Q: What does PBE give for the neutral point defect V_N (site 7 of 8) in ordered Ge₂.₅Si₀.₅N₄ (Pm) (28-site supercell)?
A: The calculated widest gap in the density of states around E_F is 0.679 eV and the calculated energy separation between the highest filled and lowest empty states is 0.000 eV.

Q: What does PBE give for the point defect C_N in willemite-II silicon nitride (dopant: C, 12.5%) (remark: doubtful: the moment doesn't fit the electron count, so bands are partly filled on this k-mesh)?
A: The calculated widest gap in the density of states around E_F is 2.153 eV and the calculated energy separation between the highest filled and lowest empty states is 0.000 eV.
As measured, undoped Si3N4 (amorphous) has a band gap of 5.0 eV (298 K).